DFT results

Compound; Method; Remark; Result
gas-phase reaction CH3N(CH3)CCH → CH3NCCH + CH3; optB88-vdW//PBE0-D3(BJ); -; enthalpy of reaction at 298 K 253.5 kJ/mol
the gas-phase insertion AlH(CH3)2 + SiH2 → Al(SiH3)(CH3)2; PW6B95-D3(BJ)//ωB97X-D3(BJ); -; ΔH_rxn at 298 K -235.8 kJ/mol
gas-phase reaction Al(CH3)ClF → Al(CH3)F + Cl; PBE0-D3(BJ); not checked against measurements; "enthalpy of reaction at 298 K 487.3 kJ/mol; ΔrS at 298 K, 1 bar 129 J/(mol K)"
gas-phase reaction SnMe3(OiPr) → SnHMe3 + Me2CO; ωB97M-V//PBE0-D3(BJ); not checked against measurements; "enthalpy of reaction at 298 K 80.1 kJ/mol; Gibbs free energy change of the reaction at 298 K and 1 bar 30 kJ/mol; Gibbs free energy change of the reaction at 500 K and 1 bar -5 kJ/mol; Gibbs free energy change of the reaction at 700 K and 1 bar -41 kJ/mol"
gas-phase reaction BMe2(vinyl) → BHMe2 + C2H2; CCSD(T)//PBE0-D3(BJ); not checked against measurements; enthalpy of reaction at 298 K 192.7 kJ/mol
gas-phase reaction SiI4 → SiI3 + I; CCSD(T)//PBE0-D3(BJ); -; enthalpy of reaction at 298 K 269.9 kJ/mol
the gas-phase ligand exchange SiH(CH3)3 + Zn(C2H5)2 → SiH(CH2CH3)(CH3)2 + Zn(C2H5)(CH3); PBE0-D3(BJ)//ωB97X-D3(BJ); not checked against measurements; ΔH_rxn at 298 K -8.9 kJ/mol
silyl-transfer reaction WO2Cl2 + Si2H6 → WO2(SiH3)Cl + SiH3Cl in the gas phase; PBE0-D3(BJ)//ωB97X-D3(BJ); not checked against measurements; ΔH_rxn at 298 K 31.9 kJ/mol